Simulation summary

DFT (PBE) predicts that scandium indium aluminum nitride (Sc2InAl2N5) in R-3m has a cell volume per atom of 10.7 Å3/atom.

DFT (PBEsol) gives magnesium zinc oxide (Mg3Zn5O8) in P3m1 (+2% uniaxial strain along [1-100]) a direction-averaged hole mass mh (harmonic mean) of 0.767 mₑ, a ΔE vs. the undeformed cell of 1.729 meV atom⁻¹ and a σ_uniaxial (tensile > 0) of 2.432 GPa.